DFT results

| Compound | Space group | Theory | Mean atomic volume at T = 300 K (r²SCAN, lattice vibrations included) [Å3/atom] |
|---|---|---|---|
| NbMnCo2 | Fm-3m | r²SCAN, at 300 K with vibrations | 13.36 |